Computed values

## tetragonal LaNRh₂Si₂ in No. 139, (100)-plane biaxial strain: +1.5%
HISS results
mean atomic volume: 15.7 Å³/atom

## monoclinic Cd₂Mg₂SeTe₅Zn₂ in No. 6
DFT-r2SCAN results
mean atomic volume: 31.3 Å³/atom

## monoclinic ordered CuAlS₁.₅Te₀.₅ in No. 5, (100)-plane biaxial strain: +1.5%
DFT-r2SCAN results
mean atomic volume: 20.6 Å³/atom

## monoclinic Fr₂I₅Na₃ in No. 12
HISS results
mean atomic volume: 44.7 Å³/atom